Calculated properties

1. VTaGe4 [No. 26], +2% uniaxial deformation along [001]: r²SCAN V/N 16.2 Å^3/atom
2. Ti3VO8 [Cm]: GGA-PBEsol lowest zone-centre optic mode frequency (negative when imaginary) 129.1 cm-1
3. Ru2CoNiSi8 [No. 160], at a pressure of 12 GPa: r²SCAN mean density of states in a window of roughly ±0.4 eV centred on EF 0.300 states/eV per atom
4. CdI2-type VCl2: r²SCAN (remark: not the ground state) magnetization M 1.00 μB per atom
5. MgPbSe2 [No. 160]: RPBE+U (remark: without LO-TO splitting) top zone-centre optical mode 241 cm-1
6. Ge2Si [I4/mmm]: GGA-PBEsol V/N 17.4 Å^3/atom
7. SnSi5Ge6 [No. 115], +2.25% shear deformation between [110] and [001]: HSE06@PBE calculated Eg^dir 0.813 eV
8. Al2AsBi [P3m1]: GGA-PBE enthalpy of formation -0.14 eV/atom
9. GeSnC2 [No. 156]: rev-vdW-DF2 mass per unit volume 6.527 g/cm³, mean distance to the closest neighbouring atom 2.029 Å, cell parameter a 3.364 Å, unit-cell edge length c 5.590 Å, ⟨dNN⟩ (Sn site, 3-fold coordination) 2.126 Å
10. GeSi4 [Cm]: WC calculated Eg^dir 0.834 eV
11. TiO [No. 187]: revPBE (remark: doubtful: it includes the strain energy of another functional's geometry) energy per atom referenced to the C2/m structure 78.41 meV/atom
12. karrooite (MgTi2O5) [Cmcm]: revPBE calculated Eg^dir 2.886 eV [lab value: band gap = 3.4 eV (pseudobrookite)]
13. NaVO2 [No. 12], ε_biax = -0.5% in the (001) plane: SevenNet-0 (machine-learned potential) E_strain 0.398 meV/atom, average in-plane stress (tensile positive) -1.162 GPa
14. TiSi2GeO8 [No. 2], at a pressure of 12 GPa: LAK V/N 8.6 Å^3/atom
15. AgScOS [No. 156]: GGA-PBEsol mass per unit volume 4.781 g/cm³, mean distance to the closest neighbouring atom 2.208 Å, cell parameter a 3.628 Å, unit-cell edge length c 6.121 Å, ⟨dNN⟩ (Sc site, 4-fold coordination) 2.164 Å
16. Au3CuSn4 [No. 164]: WC mean density of states in a window of roughly ±0.2 eV centred on EF 0.350 states/eV per atom
17. Sb2Te3, sheet: HSE03 calculated energy band gap 1.04 eV
18. PbSi5Ge6 [No. 156], +2% uniaxial deformation along [0001]: SCAN mean density of states in a window of roughly ±0.4 eV centred on EF 0.130 states/eV per atom
19. Zr3Hf3N8 [No. 44]: GGA-PBE calculated Eg^dir 0.903 eV
20. InBSb2 [No. 156]: GGA-PBEsol elastic constant C13 45.19 GPa, elastic constant C33 133.8 GPa, elastic constant C44 21.40 GPa, Hill-averaged Poisson ratio 0.332, empirical Vickers hardness estimate 3.255 GPa, vL (polycrystal) 3.764 km s⁻¹
21. Pb2Cd3S4Se [No. 44], ε_biax = +1.5% in the (001) plane: GGA-PBEsol distance from Pb to its farthest first-shell neighbor 2.911 Å, strain component in the direction normal to (001) -2.153 %
22. V2Ni [No. 225], at a pressure of 6 GPa: WC calculated energy band gap 0.00 eV
23. B3 BeSe, -2% uniaxial deformation along [110]: PET-OMAD-S (machine-learned potential) V/N 16.7 Å^3/atom
24. HfZrSi2O8 [I-4m2], -3% biaxial strain in the (110) plane: GGA-PBE CBM effective mass 1.61 m_0